Calculated properties

PET-OMAD-S (machine-learned potential) run on trigonal SnGe13Si2 in P3m1 finished: cell volume per atom = 23.0 Å3/atom
DFT-r2SCAN run on monoclinic MoTi3S6Se2 in C2/m finished: cell volume per atom = 19.9 Å3/atom
DFT-PBEsol run on orthorhombic potassium calcium tantalum oxide (KCaTa2O6) in Cmmm finished: density of states within about 0.2 eV of the Fermi energy = 0.169 states/eV per atom
EAM (force field) run on cubic Co3PtAl4 intermetallic in Im-3m finished: cell volume per atom = 13.3 Å3/atom
r²SCAN-L run on tetragonal Sr5La intermetallic in P4/mmm finished: density of states within about 0.2 eV of the Fermi energy = 1.588 states/eV per atom
DFT-PBEsol run on orthorhombic dimanganese boride (Mn2B) in Fddd, (100) in-plane biaxial strain of -1.5% finished: density of states within about 0.4 eV of the Fermi energy = 0.938 states/eV per atom, strain energy = 8.722 meV per atom, average in-plane stress (σ_xx + σ_yy)/2 (tensile > 0) = -11.20 GPa
DFT (LDA) run on Pt3PdGe4 in Pm, on the lattice of Pt3NiGe4 finished: density of states within about 0.2 eV of the Fermi energy = 0.260 states/eV per atom
PET-OMat-S (machine-learned potential) run on USbBi in P4/nmm, +2.4% biaxial strain in the (001) plane finished: cell volume per atom = 29.9 Å3/atom
DFT-PBEsol run on tetragonal nickel sulfide (Ni4S) in P-42_1c finished: formation energy = -0.21 eV/atom
rVV10 run on trigonal Pt4SSe6Te in P3m1 finished: formation energy = -0.35 eV/atom
DFT-PBE run on orthorhombic niobium manganese arsenide (Nb4Mn4As7) in Fmm2 finished: formation energy = -0.28 eV/atom
DFT-r2SCAN run on NbIr3Al2 in P4/mmm finished: cell volume per atom = 14.2 Å3/atom
DFT-PBEsol run on HfCr4Al3 in P4/mmm finished: magnetic moment = 1.21 μB per atom
DFT-PBEsol run on tetragonal tungsten chromium platinum carbide (WCr2PtC) in P4/mmm, fixed WCr2PtN cell finished: density of states within about 0.4 eV of the Fermi energy = 0.908 states/eV per atom, modulus of rigidity (Hill average) = 170.9 GPa, Young's modulus (Voigt–Reuss–Hill average) = 429.8 GPa, largest local spin magnetic moment μ_spin = 0.634 μ_B, Poisson's ratio (Hill) = 0.257, polycrystalline P-wave velocity = 6.156 km s⁻¹
AM05 run on tetragonal CoPtPdCu intermetallic in P4mm, 120° spin-spiral state finished: magnetic moment = 0.00 μB per atom
MEAM (force field) run on tetragonal Mn14CrCo intermetallic in P4/mmm finished: bulk modulus B = 142 GPa